- tetragonal Al<sub>3</sub>Ti (space group I4/mmm), substitutional Rh impurity at the Al site (Rh<sub>Al</sub>), most stable of the symmetry-inequivalent sites: DFT-r2SCAN Bader charge of Rh -2.66 e, magnetic moment of Rh 0 μB, relaxation volume -2.0 Å³, shortest Rh-Al distance 2.66 Å, shortest Rh-Ti distance 2.85 Å
- Rh atom inserted into amorphous Ta<sub>2</sub>O<sub>5</sub>, net charge +1, mean of per-cell minimum-energy sites: DFT-r2SCAN (remark: a learned potential made the glass) Bader charge of Rh 0.66 e, net spin moment 0.0 μB
- an extra Rh atom in borophosphosilicate glass with three B and two P to 14 Si, charge +3, mean over cells' lowest sites: DFT-r2SCAN (remark: the glass is a bond-switching model) Bader charge of Rh 1.47 e, net spin moment 1 μB
- low-density amorphous SiO<sub>2</sub> with a single Rh interstitial, net charge +1, mean of per-cell minimum-energy sites: DFT-r2SCAN (remark: the glass is a bond-switching model) Bader charge of Rh 0.72 e, net spin moment 2 μB
- clean Rh(111) surface, surface Rh atom (bonded to 9 Rh, and to C of the adsorbate; level with the adsorbate-free surface's top heavy atom; one of 3 alike) beside intact adsorbed CH3, areal coverage of 1.01 per square nanometer: r²SCAN on r²SCAN+rVV10 geometries Bader charge of Rh (ground state) 0.05 e, Bader charge of Rh (with the core hole, counting its charge) -0.07 e